| Formula | Space group | Case | Theory | Result |
|---|---|---|---|---|
| lanthanum copper oxyselenide(103) | P4/nmm | - | DFT (r2SCAN) | surface formation energy 0.7 J/m2 |
| Mg3Au6In | P21/m | (001) surface | DFT (r2SCAN) | work function φ 4.3 eV |
| O24SmY15 | C2 | - | DFT (r2SCAN) | E_f -3.9 eV/atom |
| HgMg3Te4 | I-42m | - | hybrid DFT (HSE06) | calculated electronic band gap 2.2 eV |